Crystal, Case, Functional, Remark, "EB(Sn 3d5/2) (EF = 0, calibrated to one experimental line) [eV]"
bare C54-TiSi2(001), "Sn atom (in Cl2Sn; bonded to 2 Cl, and to 2 Si and 2 Ti of the surface) of reacted SnCl4 (split into Cl2Sn (on Si and Ti) and 2 × Cl (on Ti)), coverage 0.64 per nm²", PBEsol ΔSCF on r²SCAN+rVV10 geometries, "its lab check passed, but had no case like this; the thin slab distorts; the surface is metastable, as it has a lower form; its calibration, in a metal, may not carry over; other products may be lower", 485.25